Within r2SCAN+rVV10//rev-vdW-DF2, detachment of the CCHCHCHCHCH ring from Mo(cyclo[CCHCHCHCHCH])* on Mo(110), with both the ring and Mo remaining adsorbed (remark: the same calculation in rev-vdW-DF2 missed its lab check) is found to have an activation barrier from the adsorbed reactant of 0.64 eV.
the reaction Ru(PhEt)(chd)* → Ru(chd)* + PhEt* on Ru(0001) precovered with 5.0 H per nm² (1.59 nm² cell, PhEt: ethylbenzene, chd: 1,3-cyclohexadiene) was studied in RPBE//rev-vdW-DF2 (remark: the search may have missed a lower arrangement of the layer; the path may rise further; only an estimate, as no saddle converged; the reactant is unbound in this method, so this means little), where its activation barrier from the adsorbed reactant equals 1.39 eV.
C2H5* → CH3CH* + H* on Rh(111) was studied in RPBE//rev-vdW-DF2, where its activation barrier from the adsorbed reactant equals 0.45 eV.